Simulation summary

With RPBE//r2SCAN+rVV10, we obtain for the reaction Ru(cymene)(chd) → Ru(cymene)* + chd (with further changes of bonds; Ru(cymene)(chd) = (1,3-cyclohexadiene)(p-cymene)ruthenium) on O-terminated TiN(111) with 1 ML O on the sites of the next N layer and H on 1/3 of the O atoms (0.93 nm² cell) (remark: not checked against measurements; other bonds change too) a reaction energy from the separated reactants to the adsorbed products of 2.03 eV, a ΔE_rxn (separated reactants → separated products) of 1.78 eV and a product desorption energy of -0.25 eV.
With HSE06-D3(BJ)//r2SCAN+rVV10, we obtain for the reaction MoOCl4 → MoOCl3* + Cl* (opening one of the surface's Si-O bonds) on SiO2(101) (α-cristobalite, 4.9 surface Cl/nm²) (1.63 nm² cell) (remark: not checked against measurements) a reaction energy from the separated reactants to the adsorbed products of 1.30 eV.